GGA-PBEsol predicts that Gd₂Cu₂In (P4/mbm, tetragonal) (remark: doubtful) has an electron spin polarization in an energy window around EF of -2.91 %. mBJ gives In₄SiO₈ (C2/m, monoclinic) (at 16 GPa) a calculated band gap Eg of 3.6 eV. r2SCAN meta-GGA predicts that Mg3HfTi2Ag6 (Cmmm) (on the lattice of Mg3HfTi2Pd6) has a net magnetization of 0.2 μ_B/atom. Experiment gives unstrained Ti2AlN (MAX phase, P63/mmc) a band gap of 0 eV (a metal, no gap). BEEF-vdW gives H-phase Ti₂AlN (-1.6% uniaxial strain along [0001]) a calculated band gap Eg of 0.0 eV. r2SCAN meta-GGA gives Hf₃VFe₈ (R3m, rhombohedral) (remark: doubtful) a net magnetization of 1.1 μ_B/atom. mBEEF gives Mo₂Co₃Si₄ (Imm2, orthorhombic) a D(E) averaged from about 0.2 eV below to about 0.2 eV above EF of 0.732 states/eV per atom. MACE-MPA-0 (machine-learned potential) gives Zr₈Ag₄Zn₃Hg (Immm, orthorhombic) (remark: without LO-TO splitting) a highest optical phonon frequency at Γ of 191 1/cm. PET-OMat-S (machine-learned potential) predicts that MgHg₇S₄Se₄ (P3m1, trigonal) (+1.2% biaxial strain in the (11-20) plane) has a mean atomic volume of 29 Å3/atom. PET-MAD-S 1.6 (machine-learned potential) predicts that SrNiSe₃ (P6₃mc, hexagonal) has a mean atomic volume of 23 Å3/atom. HSE06 hybrid DFT gives FePd₇ (Fm3̄m, cubic) (+0.75% biaxial strain in the (110) plane) a calculated band gap Eg of 0.0 eV. r2SCAN meta-GGA gives Li₂ZnBr₂I₂ (P1, triclinic) a hole effective mass (harmonic mean over directions) of 1.204 mₑ, a G_VRH of 6.60 GPa, an aggregate Young's modulus Y (VRH) of 17.08 GPa, an isotropic Poisson ratio (VRH) of 0.293 and a longitudinal acoustic velocity (polycrystalline average) of 2.457 km/s. PET-OMat-S (machine-learned potential) gives Ba₂Zn₇Ga (P4̄m2, tetragonal) an incompressibility of 39 GPa. r2SCAN+D3(BJ) predicts that C₄H₄Cl₂HgN₂ (C2/c, monoclinic) has a S-wave velocity of the polycrystalline material of 1.214 km/s and a Debye temperature from elastic wave velocities of 173.3 K. DD-RSH-CAM predicts that LiO₂Br (P4₂/ncm, tetragonal) (-1.2% biaxial strain in the (001) plane) has a calculated Eg^dir of 4.930 eV. HSE06 hybrid DFT predicts that Rb₂Li₂RhO₄ (C2/m, monoclinic) (on the lattice of K2Li2RhO4) has a net magnetization of 0.1 μ_B/atom. GGA-PBEsol gives WGe4C5 (R3m) a formation energy from the elements of 0.5 eV/atom. When Ba2SrUO6 (perovskite type) is measured, the formation enthalpy is -3257.3 kJ/mol (298.15 K, solution calorimetry). GGA-PBEsol predicts that Ba₂SrUO₆ (R3̄, rhombohedral) has a formation energy from the elements of -3.1 eV/atom. GGA-PBEsol gives HfWN (P4/nmm, tetragonal) a D(E) averaged from about 0.2 eV below to about 0.2 eV above EF of 0.419 states/eV per atom, a G_VRH of 162.4 GPa, an aggregate Young's modulus Y (VRH) of 410.1 GPa, an elastic modulus C11 of 497.6 GPa, an elastic modulus C12 of 180.6 GPa and an elastic modulus C13 of 174.6 GPa. As measured, unstrained Cu2ZnSnS4 (kesterite, I-4) has a density of 4.6 g/cm³ (X-ray density from cell and atomic weights, approximate). r2SCAN meta-GGA predicts that CZTS (Ama2, orthorhombic) (+1.6% uniaxial strain along [100]) has a length of lattice vector a of 7.790 angstrom, a unit-cell edge length b of 7.714 angstrom, a c of 10.69 angstrom, a theoretical density of 4.545 g/cm³, a mean nearest-neighbor separation of 2.305 angstrom and a shortest center-to-vertex distance in the S coordination polyhedron of 2.238 angstrom. HSE06 hybrid DFT gives Cd₅Be₃S₇Te (Cm, monoclinic) (-3% uniaxial strain along [010], other dimensions held) a mean nearest-neighbor separation of 2.255 angstrom, a shortest center-to-vertex distance in the Be coordination polyhedron of 2.050 angstrom and a maximum first-shell bond length around beryllium of 2.375 angstrom. GGA-PBEsol predicts that Gd₂MoO₂ (I4/mmm, tetragonal) (+1% uniaxial strain along [001]) has a length of lattice vector a of 3.876 angstrom, a c of 12.71 angstrom, a theoretical density of 7.696 g/cm³, a mean nearest-neighbor separation of 2.482 angstrom, a shortest center-to-vertex distance in the O coordination polyhedron of 2.249 angstrom and a maximum first-shell bond length around oxygen of 2.249 angstrom. MACE-MPA-0 (machine-learned potential) predicts that Ba₂TlSbO₆ (P4/mmm, tetragonal) has a mean atomic volume of 16 Å3/atom. HSE06 hybrid DFT predicts that Mg3N2 (P-3m1) (+3% biaxial strain in the (11-20) plane) has a mean atomic volume of 12 Å3/atom. optB88-vdW predicts that AgPbSeF (P4/nmm, tetragonal) has a calculated Eg^dir of 1.598 eV. PET-MAD-S 1.6 (machine-learned potential) gives Be2Zn2STe3 (R3m) (+1.12% shear strain between [11-20] and [0001]) an E(ε) − E(0) of 0.278 meV atom⁻¹ and a τ_shear of 0.344 GPa. GGA-PBEsol gives 2H-LiTaS₂ (P6₃/mmc, hexagonal) (-1% uniaxial strain along [1-100]) (remark: doubtful) a conduction-band effective mass of 0.45 mₑ. HSE06 hybrid DFT predicts that Li₂CrBr₄ (C2/m, monoclinic) (+0.8% biaxial strain in the (010) plane) has a length of lattice vector a of 8.012 angstrom, a unit-cell edge length b of 10.67 angstrom, a c of 4.001 angstrom, a theoretical density of 3.752 g/cm³, a mean nearest-neighbor separation of 2.590 angstrom and a shortest center-to-vertex distance in the Li coordination polyhedron of 2.674 angstrom. r2SCAN meta-GGA predicts that Co₂PtNi (Amm2, orthorhombic) (-4.5% biaxial strain in the (100) plane) has a largest local spin magnetic moment μ_spin of 1.983 μ_B. PBE+U gives Cs₃Fe₂NiF₉ (C2, monoclinic) a formation energy from the elements of -2.7 eV/atom. rVV10 gives ZrTa2VS8 (P2/m) a formation energy from the elements of -1.2 eV/atom. rev-vdW-DF2 predicts that ordered In₀.₇₅Ga₀.₂₅S (Cm, monoclinic) (+1% biaxial strain in the (100) plane) has a mean atomic volume of 26 Å3/atom. MACE-MPA-0 (machine-learned potential) gives MoNi₉As₂ (P4/mmm, tetragonal) an incompressibility of 178 GPa.